Calculated properties

DFT-HSE06 gives In on Hf's site in HfO2 in Pca21 (remark: the host's gap may be too narrow; not checked against measurements) a transition level above valence band (+1/-1) of 0.82 eV and a transition level below conduction band (+1/-1) of 5.25 eV.
DFT-r2SCAN gives interstitial Ni in 4H-SiC in P63mc (net spin 2 μB at charge +2 and 1 μB at charge +1, in a metastable form at charge +1) (remark: this method missed its lab check) a transition level above valence band (+2/+1) of 0.24 eV and a transition level below conduction band (+2/+1) of 2.37 eV.
DD-RSH-CAM gives Ti on Mo's site in 2H-MoS2 in P63/mmc (remark: not converged with the cell's size; less sure for a partly filled d or f shell; this method missed its lab check) a transition level above valence band (0/-1) of 0.27 eV and a transition level below conduction band (0/-1) of 1.19 eV.